Simulation summary

Task: estimate the DFT (r2SCAN) result for CdMnTe2 (space group Pm, no. 6).
Answer: net spin moment 0.00 μB/atom

Q: What does hybrid DFT (HSE06) give for ScLuO3 (space group P3m1, no. 156)?
A: The calculated lowest direct bandgap is 5.820 eV.

Task: estimate the DFT (PBEsol) result for Sn3PtS8 (space group R-3m, no. 166).
Answer: reciprocal of the direction-averaged inverse hole effective mass 1.164 m_e, G_VRH 28.41 GPa, VRH Young's modulus 69.75 GPa, C11 77.95 GPa and C12 21.82 GPa

Task: estimate the DFT (r2SCAN) result for wurtzite aluminum nitride (space group P6_3mc, no. 186) ((0001) biaxial strain, ε = +2%).
Answer: total (electronic + ionic) dielectric constant 8.6
Measurements on unstrained AlN (P63mc) find a static permittivity of 8.8 (298 K).

Task: estimate the DFT (LDA) result for calcium selenogallate (space group I-4, no. 82).
Answer: lowest zone-centre optic mode frequency (negative when imaginary) 74.74 1/cm

Q: What does DFT (PBE) give for HfZr2O6 (space group I4/mmm, no. 139) (remark: doubtful: it includes the strain energy of another functional's geometry)?
A: The formation energy from the elements is -3.42 eV/atom.

Q: What does DFT (PBEsol) give for CSi5 (space group P-6m2) (+1% biaxial strain in the (0001) plane)?
A: The average DOS within approximately ±0.4 eV of the Fermi level is 0.146 states/eV per atom, the E_strain is 2.060 meV per atom and the mean biaxial stress (tension positive) is 2.021 GPa.

Q: What does TPSS give for indium vanadate (space group Cmmm, no. 65) (in the FeVO4 lattice)?
A: The calculated band gap E_g is 1.01 eV.

Task: estimate the DFT (PBE) result for GeSiO4 (space group C222_1, no. 20).
Answer: CBM effective mass 0.52 m_e

Task: estimate the DFT (PBEsol) result for CdCoO2 (space group P-4m2) (remark: not the ground state; without LO-TO splitting).
Answer: highest optical phonon frequency at Γ 451 1/cm

Q: What does PBE+U give for MnZnOS (space group P3m1, no. 156) (uniaxial [0001] strain of -2.25%, laterally clamped)?
A: The calculated band gap E_g is 0.73 eV.

Q: What does SevenNet-0 (machine-learned potential) give for Ru2PtNiSi4 (space group Pm, no. 6)?
A: The V/N is 13.8 Å^3/atom.